| Crystal | Symmetry | Theory | Remark | Enthalpy of formation [eV/atom] |
|---|---|---|---|---|
| tetragonal CuNi6Ru | P4/mmm | DFT-LDA | doubtful: it includes the strain energy of another functional's geometry | 0.1 |
| hexagonal MnTiAs | P-62m | DFT-LDA | doubtful: it includes the strain energy of another functional's geometry | -0.7 |
| MnCrSi2 | P21 | DFT (PBEsol) | - | -0.5 |
| monoclinic HfCu2S2Se | C2/m | DFT (r2SCAN) | doubtful: it includes the strain energy of another functional's geometry | -1.0 |
| Hf3Zr3RuBi2 | P-62m | DFT (r2SCAN) | - | -0.4 |
| monoclinic ordered Zr0.5Ti0.5N | Cm | SevenNet-0 (machine-learned potential) | - | -1.7 |
| trigonal ZrHf2Se4Te2 | P-3m1 | SCAN+rVV10 | - | -1.3 |
| orthorhombic TaTi3C2V2 | Pmm2 | PET-OMat-S (machine-learned potential) | - | 0.2 |
| orthorhombic Hf3PAs | Cmcm | DFT (r2SCAN) | - | -0.9 |
| Sb2As2Se3Te3 | R3m | r2SCAN+D3(BJ) | - | -0.1 |
| CuNi2In | I-4m2 | DFT (r2SCAN) | - | 0.0 |
| rhombohedral Zn2Cd5Se3Te4 | R3m | r2SCAN-L | doubtful: it includes the strain energy of another functional's geometry | -0.6 |